Computed values

SnMg<sub>2</sub>SiP<sub>4</sub> (space group I-4, #82), substitutional Ge on the Sn site, substitution level 1/8; DFT (LDA) (remark: doubtful: it includes the strain energy of another functional's geometry); substitutional energy: 0.03 eV
InZnSc (space group P31m, #157), substitutional Ag on the Zn site (next to 3 In and 6 Sc), substitution level 1/9; optPBE-vdW (remark: doubtful: it includes the strain energy of another functional's geometry); substitutional energy: 0.01 eV